Computed values

Calculations on Ge₃TeSe₂ (space group P3m1, #156) with r²SCAN with independent particles and HSE06's gap, at long wavelengths yield a Δn(ω→0) in the IPA of 0.337 and an independent-particle refractive index in the long-wavelength limit of 5.21.
Calculations on GeCl (space group R3̄m, #166) with DFT-HSE06 yield a theoretical minimum direct energy gap of 0.97 eV, a crystal density of 2.90 g/cm3 and an E_compound − E_competing phases of 47 meV per atom.
With DFT-r2SCAN, we obtain for Mn₂Ga₃ (space group P4/m, #83) a volume per atom of 14.4 Å³ per atom.
Calculations on SrBe₃O₄ (space group P6̄2c, #190) with r²SCANh yield a theoretical bandgap of 5.48 eV.